DFT results

crystal; space group; case; method; remark; result
Eu₂Sc₂CAs₂; P-6m2, No. 187; -; SevenNet-l3i5 (machine-learned potential); without LO-TO splitting; top zone-centre optical mode 479 1/cm
Hg3Zn3S5Te; P3m1; -; Stillinger-Weber (force field); -; incompressibility 88 GPa
ordered HTa₀.₅Nb₀.₅O₃; R-3, No. 148; -; GGA-PBE; -; volume per atom 9.1 Å³ per atom
TaNb2W4Al; P4/mmm; +3.6% biaxial strain in the (110) plane; PBE+SOC; -; calculated electronic band gap 0.00 eV